DFT results

compound  symmetry  method  formation energy [eV/atom]  expt.
(H₃O)₂C₂O₂N₈  C2/m  r²SCAN+rVV10  -0.20  -
C₁₂H₈MnN₂O₄  C2/c  r²SCAN+rVV10  -0.36  -
Sc-Rh-Al compound ScRh₆Al₅  Cmmm  r2SCAN  -1.16  -
barium cobalt silicide BaCoSi₂  R3̄m  r2SCAN  -0.42  -
Sr-Zn-In compound SrZnIn₃  Cmcm  r2SCAN  -0.42  -
Zr5Ge3  P63/mcm  r2SCAN  -0.87  -
Ni-Pd-Cu compound NiPd₆Cu  C2/m  r2SCAN  -0.02  -
strontium manganese rhodium germanide Sr₂MnRh₄Ge₃  P4̄m2  r2SCAN  -0.72  -
CaLaP  I4/mmm  r²SCAN+rVV10  -1.11  -
cesium copper plutonium sulfide CsCuPu₂S₄  Cmcm  r2SCAN  -1.75  -
rubidium vanadium(III) pyrophosphate  P2₁/c  r²SCAN+U  -2.61  -
K2Mn(SO4)F3  Pbcn  r²SCAN+U  -2.42  -
nickel vanadium selenide NiVSe₂  P2₁/m  r2SCAN  -0.66  -
Y-Ag-Au-Ga compound YAgAu₂Ga₂  P3̄m1  r2SCAN  -0.53  -
lanthanum iron aluminum germanide La₂FeAl₄Ge₂  I4/mmm  r2SCAN  -0.55  -
C₂₈H₃₀MnN₄O₈  P1̄  r²SCAN+rVV10  -0.33  -
Mg-Pt-Ag compound Mg₅Pt₆Ag  Immm  r2SCAN  -0.77  -
VP  Pnma  r2SCAN  -0.88  VP (P63/mmc): formation enthalpy -255.2 kJ/mol (298 K, relative to red phosphorus)
Ni2PtB  Cmcm  r2SCAN  -0.24  -
cesium potassium europium fluoride Cs₂KEuF₆  Fm3̄m  r2SCAN  -3.38  -
barium lutetium cobalt oxide BaLuCo₄O₇  Cc  r²SCAN+U  -2.04  -
Mg-Pt-In compound Mg₄Pt₁₅In  P4/mmm  r2SCAN  -0.58  -
potassium lutetium double molybdate  Pbcn  r2SCAN  -2.62  -
C₄₅H₂₇EuO₆  P1  r²SCAN+rVV10  -0.19  -
Zr₄CN₃  R3̄m  r2SCAN  -1.73  -
radium chromium fluoride RaCrF₄  I4/mcm  r²SCAN+U  -3.40  -
lanthanum scandium sulfide La₄ScS₇  Cm  r²SCAN+rVV10  -2.43  -
scandium tantalum vanadium oxide ScTaV₂O₆  R3  r²SCAN+U  -3.00  -
Zn-Ga compound ZnGa₄  P4/mmm  r2SCAN  0.10  -
Fe-Co-Ni compound FeCoNi₂  P4/mmm  r2SCAN  -0.10  -
MnNi15Ge4  P4/mmm  r2SCAN  -0.23  -
YCu2Si2  P4/nmm  r2SCAN  -0.56  -